r²SCAN run on Cs6ZnTl6Ge6 (R-3) finished: Debye average elastic wave velocity (v_m) = 0.88 km s⁻¹, longitudinal sound velocity along the fastest direction = 1.94 km s⁻¹, minimum sound velocity over all directions = 0.53 km s⁻¹, Z_ac (polycrystalline) = 8.8 MRayl, Cahill–Watson–Pohl κ_L,min at T = 300 K = 0.16 W/mK
r²SCAN+rVV10 run on DySi3O (#164) finished: Debye average elastic wave velocity (v_m) = 4.23 km s⁻¹, longitudinal sound velocity along the fastest direction = 6.78 km s⁻¹, minimum sound velocity over all directions = 3.44 km s⁻¹, Z_ac (polycrystalline) = 31.2 MRayl, Cahill–Watson–Pohl κ_L,min at T = 300 K = 0.98 W/mK
r²SCAN run on NbBO4 (I41/amd) finished: Debye average elastic wave velocity (v_m) = 6.04 km s⁻¹, longitudinal sound velocity along the fastest direction = 11.04 km s⁻¹, minimum sound velocity over all directions = 4.11 km s⁻¹, Z_ac (polycrystalline) = 50.6 MRayl, Cahill–Watson–Pohl κ_L,min at T = 300 K = 1.71 W/mK